Within GGA-PBE, ZrHfO4 (space group P-4m2, No. 115) (at 12 GPa) is found to have a lattice constant a of 3.550 Å, a lattice constant c of 5.101 Å, a density of 8.618 g/cm³, a mean distance to the nearest neighbour of 2.068 Å, a shortest distance from Zr to its first shell of neighbours of 2.074 Å and a longest distance from Zr to its first shell of neighbours of 2.074 Å. Ga2Al3BAs6 (space group P3m1, No. 156) was studied in GGA-PBE, where its lattice constant a equals 3.953 Å, its lattice constant c equals 19.67 Å, its density equals 4.248 g/cm³, its mean distance to the nearest neighbour equals 2.387 Å, its shortest distance from Al to its first shell of neighbours equals 2.446 Å and its longest distance from Al to its first shell of neighbours equals 2.503 Å. Within GGA-PBEsol, GeSi3 (space group Cm, No. 8) (uniaxial strain ε = -0.5% along [100]) is found to have a lattice constant a of 20.08 Å, a lattice constant b of 3.898 Å, a lattice constant c of 6.727 Å, a density of 3.145 g/cm³, a mean distance to the nearest neighbour of 2.359 Å and a shortest distance from Si to its first shell of neighbours of 2.342 Å. Within PBE+D3(BJ), HfSeTe (space group P3m1, No. 156) (uniaxial strain ε = +3% along [11-20]) is found to have a lattice constant a of 3.796 Å, a lattice constant c of 19.04 Å, a density of 7.936 g/cm³, a mean distance to the nearest neighbour of 2.751 Å, a shortest distance from Hf to its first shell of neighbours of 2.655 Å and a longest distance from Hf to its first shell of neighbours of 2.894 Å.